pristine CoSi2(111) terminated by a complete Si–Co–Si triple layer | r2SCAN ΔSCF on r2SCAN+rVV10 geometries (remark: its lab check passed, but had no case like this; its calibration, in a metal, may not carry over) | Co 2p3/2 core-level binding energy of interior atoms in the bulk, relative to EF and calibrated against one experimental line 778.54 eV
bare Co(0001), surface Co atom (bonded to H and 9 Co, and to C of the adsorbate; 0.1 Å above the adsorbate-free surface's top heavy atom) beside reacted Pt(MeCp)Me3 (split into C7H10Pt (on Co) and 2 × CH3 (on Co)), coverage 1.19 per nm² | RPBE ΔSCF on r2SCAN+rVV10 geometries (remark: its lab check passed, but had no case like this; its calibration, in a metal, may not carry over; other products may be lower; about the mean of a spin-split line) | Co 2p3/2 binding energy (referenced to the Fermi level, calibrated to one measured line) 778.19 eV